* amorphous InGaZnO4, O atom (bonded to 1 In and 2 Ga; 2.74 Å from the defect) at an O vacancy holding one H (charge -1; as H on metal; the missing O was bonded to 2 Ga and 1 Zn; nearest metals Ga at 1.6 Å, Zn at 1.6 Å, Ga at 1.9 Å, Zn at 3.6 Å and Ga at 3.8 Å): LAK on r2SCAN geometries (remark: such values missed their lab check; a learned potential made the glass; metals trap two of the electrons, and in HSE06 such forms are almost never as stable as charge +1; includes a lasting rearrangement of the glass) ¹⁷O quadrupolar coupling constant C_Q 5.64 MHz